Computed values

compound  symmetry  system  functional  remark  result
monoclinic ScOF (010) surface  -  slab thickness = 7.7 Å  LDA  doubtful: it includes the strain energy of another functional's geometry  surface energy γ 2.20 J m⁻²
MoVS3Se  Pm  -  HISS  -  calculated E_gap 0.00 eV
HfPt4S4Se6  Cm  2D sheet, 1 ML  EV93  -  ionization potential (IP) 4.95 eV
niobium tungsten sulfide (Nb3WS8)  R-3m  -  rev-vdW-DF2  -  volume 19.0 Å³ per atom